Simulation summary

BaGa2GeSe6 in No. 1 / an independent-particle absorption spectrum (r2SCAN, shifted to HSE06's gap) / calculated energy of the absorption threshold above the fundamental gap 0.09 eV / birefringence at a wavelength of 589 nm 0.109 / refractive index at 589 nm 2.73
AuSiP in No. 160, gap: own, wavelength: 589, thickness: 500 / an independent-particle absorption spectrum (r2SCAN, shifted to r2SCAN+rVV10's gap) / calculated energy of the absorption threshold above the fundamental gap 0.17 eV / refractive index at 589 nm 3.94 / birefringence at a wavelength of 589 nm 0.437
Rb2LiNbS4 (rubidium lithium niobium sulfide) in No. 70 / an independent-particle absorption spectrum (r2SCAN+rVV10, shifted to HSE06's gap) / calculated energy of the absorption threshold above the fundamental gap 0.21 eV / birefringence at a wavelength of 589 nm 0.095 / refractive index at 589 nm 2.17
SrTiO3 in Amm2 / an independent-particle absorption spectrum (r2SCAN, shifted to HSE06's gap) / calculated energy of the absorption threshold above the fundamental gap 0.49 eV / birefringence at a wavelength of 589 nm 0.020 / refractive index at 589 nm 2.29; vs measured: SrTiO3 (cubic, Pm-3m): refractive index 2.409 (at 589 nm, synthetic); SrTiO3 (phase not stated): size of the birefringence 0.001 (single crystal, 99% 18O-substituted, ferroelectric, approximate low-temperature maximum, zero field, rotating analyzer)